First-principles data

Crystal, Space group, System, Theory, Formation energy [eV/atom]
HfTe4, "P2_1/m, #11", -, r2SCAN+rVV10, -0.58
Pt2Ru3, "R3m, #160", -, DFT (r2SCAN), -0.01
Ba6WH6O6, R-3, -, r2SCAN+rVV10, -1.78
Ti2GeSi3, "Amm2, #38", -, DFT (r2SCAN), -0.50
Al3IrOs, "I4mm, #107", -, DFT (r2SCAN), -0.75
Ni2Co2MoNb3Si4, "Pm, #6", -, DFT (r2SCAN), -0.65
ScBi31As16S32, "Pm, #6", spin-unpolarized, r2SCAN+rVV10, -0.33
AuAlTe2, I-42d, -, DFT (r2SCAN), -0.35